r2SCAN predicts that Sn<sub>4</sub>CrTi (No. 22) has a mean atomic volume of 22 Å3/atom.
r²SCAN+rVV10 gives VSeS (No. 186) a mean atomic volume of 19 Å3/atom.
r²SCAN+rVV10 gives Ge<sub>2</sub>Si<sub>3</sub>Se<sub>5</sub> (No. 2) a mean atomic volume of 26 Å3/atom.
r2SCAN gives Al<sub>2</sub>Co<sub>3</sub>Mn (No. 123) a mean atomic volume of 12 Å3/atom.
r²SCAN+rVV10 gives SnGe<sub>3</sub>Te<sub>4</sub> (No. 160) a mean atomic volume of 29 Å3/atom.
r²SCAN+U+rVV10 predicts that Mn<sub>2</sub>Rb<sub>7</sub>I<sub>11</sub> (No. 5) has a mean atomic volume of 47 Å3/atom.
r²SCAN+U predicts that Fe<sub>2</sub>NiSiO<sub>6</sub> (No. 13) has a mean atomic volume of 10 Å3/atom.
r²SCAN+U predicts that V<sub>4</sub>MgO<sub>5</sub> (No. 12) has a mean atomic volume of 10 Å3/atom.
r²SCAN+rVV10 predicts that MgPdInSb3 (Imm2) has a mean atomic volume of 29 Å3/atom.
r2SCAN gives ScW2Re2C4 (P-3m1) a mean atomic volume of 11 Å3/atom.
r²SCAN+rVV10 predicts that Zr2SiSe6 (Pm) has a mean atomic volume of 26 Å3/atom.
r2SCAN predicts that Y5N4 (P-1) has a mean atomic volume of 17 Å3/atom.
r2SCAN gives TaCo<sub>2</sub>Ge (No. 139) a mean atomic volume of 13 Å3/atom.
r2SCAN predicts that Cu<sub>2</sub>NdO<sub>4</sub> (No. 15) has a mean atomic volume of 12 Å3/atom.
r²SCAN+U+rVV10 gives CrMn<sub>2</sub>SbS<sub>6</sub> (No. 8) a mean atomic volume of 20 Å3/atom.
r2SCAN gives TaTiAlN<sub>4</sub> (No. 10) a mean atomic volume of 11 Å3/atom.